DFT results

TiSe contact on β-Ga$_{2}$O$_{3}$($\bar{2}$01) | r2SCAN | areal energy density of the interface -1.96 J/m2
PtSb contact on AlGaAs$_{2}$(001) | r2SCAN | areal energy density of the interface 0.56 J/m2
TiSe contact on ZnTe(001) | r2SCAN | areal energy density of the interface 0.48 J/m2
CoSi contact on Si(001), with N segregation | r2SCAN | areal energy density of the interface 1.28 J/m2
HfSi contact on c-BN(001) | r2SCAN | areal energy density of the interface 2.49 J/m2
TiIr$_{3}$ contact on AlGaN$_{2}$(000$\bar{1}$) | r2SCAN | areal energy density of the interface 1.62 J/m2
ScAs contact on AlSb(110) | r2SCAN | areal energy density of the interface 1.14 J/m2
LaZn contact on Si(001) | r2SCAN | areal energy density of the interface -0.52 J/m2
TiN contact on β-Ga$_{2}$O$_{3}$(100) | r2SCAN | areal energy density of the interface 0.46 J/m2
RuO$_{2}$ contact on Si(110) | r2SCAN | areal energy density of the interface -5.55 J/m2
Pt$_{3}$Zn contact on 4H-SiC(0001) | r2SCAN | areal energy density of the interface 0.01 J/m2
YGe on 4H-SiC(0001) | r2SCAN | areal energy density of the interface 1.68 J/m2
Ta$_{2}$Ni contact on diamond(001) | r2SCAN | areal energy density of the interface 3.41 J/m2
Hf$_{3}$Si$_{2}$ contact on AlAs(110) | r2SCAN | areal energy density of the interface 1.17 J/m2
Bi contact on Ga$_{2}$AsP(110) | r2SCAN | areal energy density of the interface 0.64 J/m2
AuCu contact on ZnO(0001) | r2SCAN | areal energy density of the interface 0.90 J/m2
ScPd3 on GaN(0001) | r2SCAN | areal energy density of the interface 0.95 J/m2
PtAl$_{2}$ contact on AlSb(001) | r2SCAN | areal energy density of the interface 0.91 J/m2
CuSe$_{2}$ contact on ZnO(10$\bar{1}$0) | r2SCAN | areal energy density of the interface 0.96 J/m2
Ca contact on CdTe(110) | r2SCAN | areal energy density of the interface -4.04 J/m2
Pt$_{2}$Si contact on Si(001), with Hf segregation | r2SCAN | areal energy density of the interface 0.47 J/m2
PtSn contact on GaN(000$\bar{1}$) | r2SCAN | areal energy density of the interface 1.82 J/m2
Ru contact on β-Ga$_{2}$O$_{3}$(100) | r2SCAN | areal energy density of the interface 3.18 J/m2
Pd2B on InAlAs2(001) | r2SCAN | areal energy density of the interface 0.48 J/m2